Calculated properties

Calculations on Ti2IrCo2Al(010) (Amm2, orthorhombic) (7.5 Å thick) with GGA-PBEsol yield a ⟨d_NN⟩ of 2.424 Å, a film thickness (nucleus to nucleus) of 6.118 Å and a closest atom–atom distance of 2.341 Å.

With GGA-PBE, we obtain for the (001) surface of MoPt2 (Immm) (16.7 Å film) a ⟨d_NN⟩ of 2.728 Å, a film thickness (nucleus to nucleus) of 15.14 Å and a closest atom–atom distance of 2.701 Å.

With DFT-LDA, we obtain for the (001) surface of rock-salt TiN (Fm-3m) (6.3 Å film) a ⟨d_NN⟩ of 2.028 Å, a film thickness (nucleus to nucleus) of 4.295 Å and a closest atom–atom distance of 1.963 Å.

Calculations on a two-dimensional structure of Hf2ZrS6 (C2/m, monoclinic) (1-layer-thick film) with PBE+D3(BJ) yield a ⟨d_NN⟩ of 2.542 Å, a thickness excluding van der Waals radii of 2.918 Å, a lattice constant a of 3.623 Å and a lattice parameter b of 18.82 Å.

Calculations on the (010) surface of TiSi2 (Immm) (15.4 Å film) with GGA-PBE yield a ⟨d_NN⟩ of 2.629 Å, a film thickness (nucleus to nucleus) of 13.72 Å and a closest atom–atom distance of 2.569 Å.

Calculations on Co3Pd4(100) (C2/m, monoclinic) (5.2 Å thick) with DFT-LDA yield a ⟨d_NN⟩ of 2.485 Å, a film thickness (nucleus to nucleus) of 4.233 Å and a closest atom–atom distance of 2.481 Å.

Calculations on Pb3SSeTe(11-20) (P3m1, trigonal) (6.4 Å thick) with DFT-LDA yield a ⟨d_NN⟩ of 2.741 Å, a film thickness (nucleus to nucleus) of 4.530 Å and a closest atom–atom distance of 2.515 Å.

Calculations on a two-dimensional structure of SnGeTe3Se with GGA-PBEsol yield a ⟨d_NN⟩ of 2.732 Å, a thickness excluding van der Waals radii of 3.628 Å, a lattice constant a of 3.823 Å, a lattice parameter b of 6.718 Å, an average nearest-neighbor distance around Se (CN = 3) of 2.649 Å and an average nearest-neighbor distance around Te (CN = 3) of 2.867 Å.

Calculations on a two-dimensional structure of Ti2Te2P (R-3m, rhombohedral) (2L) with r2SCAN+D3(BJ) yield a ⟨d_NN⟩ of 2.592 Å, a thickness excluding van der Waals radii of 15.93 Å and a mean layer spacing of 9.652 Å.

Calculations on the (010) surface of Hf4CN3 (C2/m) (6.4 Å film) with r²SCAN yield a ⟨d_NN⟩ of 2.136 Å, a film thickness (nucleus to nucleus) of 4.862 Å and a closest atom–atom distance of 2.079 Å.

With GGA-PBE, we obtain for the (100) surface of Mn2SiGe (P21) (4.6 Å film) a ⟨d_NN⟩ of 2.409 Å, a film thickness (nucleus to nucleus) of 3.330 Å and a closest atom–atom distance of 2.362 Å.

With GGA-PBEsol, we obtain for Li3Ag(110) (Fm-3m, cubic) (4.5 Å thick) a ⟨d_NN⟩ of 2.730 Å, a film thickness (nucleus to nucleus) of 2.994 Å and a closest atom–atom distance of 2.714 Å.

Calculations on a two-dimensional structure of Sn4S3O with GGA-PBEsol yield a ⟨d_NN⟩ of 2.343 Å, a thickness excluding van der Waals radii of 2.752 Å, a lattice constant a of 7.919 Å, a lattice parameter b of 8.467 Å, an average nearest-neighbor distance around O (CN = 3) of 2.141 Å and an average nearest-neighbor distance around S (CN = 3) of 2.661 Å.

With r2SCAN+rVV10, we obtain for a sheet of graphite (C) (P63/mmc) (1 layer) a ⟨d_NN⟩ of 1.419 Å, a thickness excluding van der Waals radii of 0.000 Å and a lattice constant a of 2.457 Å.

With DFT-LDA, we obtain for HfTi5N6(100) (C2/m, monoclinic) (9.0 Å thick) a ⟨d_NN⟩ of 2.037 Å, a film thickness (nucleus to nucleus) of 7.540 Å and a closest atom–atom distance of 1.982 Å.

With GGA-PBEsol, we obtain for the (110) surface of CsCl-type RuSi (Pm-3m) (10.3 Å film) a ⟨d_NN⟩ of 2.474 Å, a film thickness (nucleus to nucleus) of 8.301 Å and a closest atom–atom distance of 2.428 Å.

With rev-vdW-DF2, we obtain for a two-dimensional structure of chromium sulfide bromide (Pmmn, orthorhombic) (2L) a ⟨d_NN⟩ of 2.422 Å, a thickness excluding van der Waals radii of 13.68 Å and a mean layer spacing of 8.055 Å.

With GGA-PBEsol, we obtain for the (010) surface of BaSr (Cmmm) (13.4 Å film) a ⟨d_NN⟩ of 4.080 Å, a film thickness (nucleus to nucleus) of 10.12 Å and a closest atom–atom distance of 4.025 Å.

Calculations on the (010) surface of TaTiO4 (Cmmm) (13.6 Å film) with GGA-PBE yield a ⟨d_NN⟩ of 1.978 Å, a film thickness (nucleus to nucleus) of 12.98 Å and a closest atom–atom distance of 1.871 Å.

Calculations on Al2Ge2O7(001) (C2/c, monoclinic) (13.7 Å thick) with GGA-PBEsol yield a ⟨d_NN⟩ of 1.749 Å, a film thickness (nucleus to nucleus) of 12.12 Å and a closest atom–atom distance of 1.710 Å.

With GGA-PBEsol, we obtain for a (001) surface slab of silver (~8 Å thick, outermost Ag replaced by Co) a ⟨d_NN⟩ of 2.631 Å, a thickness excluding van der Waals radii of 5.408 Å and a nearest-neighbour separation between a substitutional atom and the host film of 2.631 Å.

Calculations on monoclinic indium niobate(001) (10.3 Å thick) with r²SCAN yield a ⟨d_NN⟩ of 1.935 Å, a film thickness (nucleus to nucleus) of 9.463 Å and a closest atom–atom distance of 1.806 Å.

Calculations on a (001) surface slab of zirconia (~14 Å thick, outermost O replaced by Se) with GGA-PBE yield a ⟨d_NN⟩ of 2.149 Å, a thickness excluding van der Waals radii of 13.92 Å and a nearest-neighbour separation between a substitutional atom and the host film of 2.554 Å.

With DFT-LDA, we obtain for Y2ScInN4(11-20) (R-3m, rhombohedral) (8.3 Å thick) a ⟨d_NN⟩ of 2.199 Å, a film thickness (nucleus to nucleus) of 6.650 Å and a closest atom–atom distance of 2.112 Å.